Computed values

r²SCAN gives CuLaCaSi3 in Fmmm a silicon 3p occupation number per atom of 3.2 and a normalized first moment of the occupied Si 3p projected density of states about EF of -3.09 eV.
r2SCAN+rVV10 shifted to the HSE06 gap gives CaBaBr4 in P2/c a direct-transition absorption onset at α = 1 × 10⁴ cm⁻¹ of 5.84 eV, a calculated absorption onset relative to the band gap of 0.10 eV, a direct-transition absorption onset at α = 10 × 10⁴ cm⁻¹ of 6.25 eV, a direct optical absorption coefficient α at λ = 589 nm of 0.00 per μm and a photovoltaic efficiency limit of a 0.5 μm film from direct optical transitions of 0.0 %.
r2SCAN+rVV10 predicts that In2YbSe4 in Cccm has a calculated band gap of 0.06 eV.
r2SCAN with spin–orbit coupling gives In3Te3I in Pnma a spin splitting of the valence band of 0.00 meV, a linear spin-splitting coefficient for holes of 0.00 eV Å, a magnitude of the conduction-band spin splitting of 0.00 meV and a spin-splitting coefficient α for conduction electrons of 0.00 eV Å.
r2SCAN+U gives W3CuSr8O18 in P-1 a shortest W–O distance of 1.86 Å, a shortest Cu–O distance of 1.96 Å and a shortest Sr–O distance of 2.39 Å.
r²SCAN gives Sc2MgAg2Au2In in P-4m2 a volume per atom of 18.8 Å³/atom.
r²SCAN gives Cr4MnZnS8 in F-43m a m(Mn) of -4.07 μ_B and a m(Cr) of 2.72 μ_B.
r2SCAN+U+rVV10 shifted to the HSE06 gap predicts that CsSrMnBr5 in C2/c has a refractive index at 589 nm in a direction 11° from the a axis of 1.71, a refractive index for 589 nm light polarised parallel to the b-axis of 1.73 and a n at 589 nm along the indicatrix axis 12° from the crystallographic c axis of 1.73.
r2SCAN+U gives Ba2TiO3F in P4/nmm a Néel transition temperature of 2.2 K, a magnetic transition temperature (MFA) of 5.5 K, a paramagnetic Curie temperature θp of -4.3 K, a spin wave (SW) bandwidth WSW of 3.5 meV and a maximum spin-wave velocity of 1.5 km/s.
r2SCAN+rVV10 predicts that In2HgI8 in C2/m has a volume per atom of 41.8 Å³/atom.
r²SCAN gives Pt5SrSi3 in Cmcm a perceptual lightness L* of 76, a CIELAB a* of 2, a CIE b* of 4 and a CIELAB chroma C* of 4.
r²SCAN predicts that Ga7Y2 in P-3m1 has an ε2 at 3 eV excluding the intraband (Drude) term of 21 and an ε2 at 5 eV excluding the intraband (Drude) term of 6.4.
r²SCAN predicts that Li2PdTeO6 in Pnn2 has a formation enthalpy of -1.34 eV per atom.
r2SCAN shifted to the HSE06 gap gives FeSi-type osmium monosilicide in P213 a direct optical absorption coefficient α at λ = 589 nm of 20 per μm and a photovoltaic efficiency limit of a 0.5 μm film from direct optical transitions of 31.1 %.
r2SCAN+U predicts that V3O5F3 in Cc has an electron density-of-states effective mass of 2.0 m0, an effective density of states for electrons at T = 300 K of 7.1e+19 per cm³, a gap to the next-higher conduction band in the same spin channel of 0.25 eV, an E_CBM(opposite spin) − E_CBM of 0.66 eV, a valence-band hole effective mass of 5.0 m0 and a hole density-of-states effective mass of 6.7 m0.
r2SCAN+rVV10 gives CoTeSe2 in P21/m a real permittivity ε′ at 633 nm of 7.6 and an absorptive part ε2 of the complex permittivity for 633 nm light of 19.
HSE gives BiIr2Ti2Sb in Pm a calculated band gap of 1.64 eV.
r²SCAN predicts that Pt3W in Pmmn has a real permittivity ε′ at 633 nm of 16 and an absorptive part ε2 of the complex permittivity for 633 nm light of 38.
r2SCAN+rVV10 gives LiIn2S3I in Cm an average Bader volume of Li of 3.8 Å³, an average Bader volume of In of 19.4 Å³, an average Bader volume of S of 32.9 Å³ and an average Bader volume of I of 46.3 Å³.
r²SCAN predicts that Au2Pd7Ba3 in R-3m has an average Bader volume of Ba of 23.6 Å³, an average Bader volume of Pd of 19.9 Å³ and an average Bader volume of Au of 20.8 Å³.
r²SCAN predicts that NaIn5S8 in F-43m has an E_hull of 21 meV atom⁻¹, a crystal binding energy relative to isolated atoms of 3.46 eV per atom and a mass per unit volume of 4.30 g/cm3.
r2SCAN+rVV10 gives AuSrBaP in F-43m a bulk elastic modulus of 47 GPa.
r2SCAN with spin–orbit coupling predicts that SnAg2Cl4 in I41/amd has a spin splitting of the valence band of 0.00 meV, a linear spin-splitting coefficient for holes of 0.00 eV Å, a magnitude of the conduction-band spin splitting of 0.00 meV and a spin-splitting coefficient α for conduction electrons of 0.00 eV Å.
r2SCAN+U predicts that pyrochlore Mn2Lu2O7 has a volume per atom of 10.7 Å³/atom.
r2SCAN+rVV10 predicts that SnBa4TeI2 in P2/m has a barium 5p occupation number per atom of 6.0, a normalized first moment of the occupied Ba 5p projected density of states about EF of -14.41 eV, a tin 5s occupation number per atom of 1.7, a normalized first moment of the occupied Sn 5s projected density of states about EF of -6.05 eV, a tin 5p occupation number per atom of 4.5 and a normalized first moment of the occupied Sn 5p projected density of states about EF of -0.58 eV.
r²SCAN gives Fe3Y2 in Cmce an yttrium 4d occupation number per atom of 2.3, a normalized first moment of the occupied Y 4d projected density of states about EF of -1.77 eV, an iron 3d occupation number per atom of 6.8 and a normalized first moment of the occupied Fe 3d projected density of states about EF of -2.20 eV.
r²SCAN predicts that V2RhSrO8 in P-3m1 has a Sr-site Vzz of -10.5 ×10²¹ V/m², a η of the EFG at Sr of 0.00, a Sr NQCC (absolute value) of 77.4 MHz, a highest-frequency Sr NQR line of 12.9 MHz, a Rh-site Vzz of -6.82 ×10²¹ V/m² and a η of the EFG at Rh of 0.00.
r²SCAN predicts that Ru4Dy3Si12 in Cmce has a mean net atomic charge of Dy from Bader analysis of 1.64 e, a mean net atomic charge of Ru from Bader analysis of -1.12 e and a mean net atomic charge of Si from Bader analysis of -0.04 e.
r²SCAN predicts that Sr8NiAu2 in C2/m has a ρλ figure of merit along the worst transport axis of 52.0 ×10⁻¹⁶ Ω m² and a spin polarization P of the electric current of 15 %.
r²SCAN gives Al3Ga4Zn2 in P3m1 an ε2 at 3 eV excluding the intraband (Drude) term of 3.3 and an ε2 at 5 eV excluding the intraband (Drude) term of 0.84.
r2SCAN+rVV10 shifted to the HSE06 gap predicts that PrBr2 in R3m has a refractive index at 589 nm (E ⊥ c) of 2.91 and a RI at 589 nm (along c) of 2.14.
r2SCAN+rVV10 gives francium phosphide in P63/mmc an ε2 at 3 eV excluding the intraband (Drude) term of 6.5 and an ε2 at 5 eV excluding the intraband (Drude) term of 2.6.